- Li$_{2}$IrSb (space group F-43m): HSEsol bulk modulus K 116 GPa
- Ba$_{2}$MgO$_{2}$Cl$_{2}$ (space group C2/m): PBEsol bulk modulus K 39 GPa
- BaCu$_{2}$Si (space group P6$_{3}$/mmc): PBEsol bulk modulus K 65 GPa
- Lu2Zr2S7 (space group Fd-3m): SevenNet-l3i5 (machine-learned potential) bulk modulus K 81 GPa